Ag diffusion along the Σ3 (111)[1-10] symmetric tilt grain boundary in bcc Mo was studied in DFT-PBEsol (remark: the same calculation in r2SCAN missed its lab check), where its activation energy for migration of the Ag–vacancy pair on Mo sites along [1-10] equals 1.27 eV, its activation energy for migration of the Ag–vacancy pair on Mo sites along [11-2] equals 1.27 eV, its diffusion barrier of the Ag interstitial or interstitialcy along [1-10] equals 1.35 eV and its diffusion barrier of the Ag interstitial or interstitialcy along [11-2] equals 1.35 eV.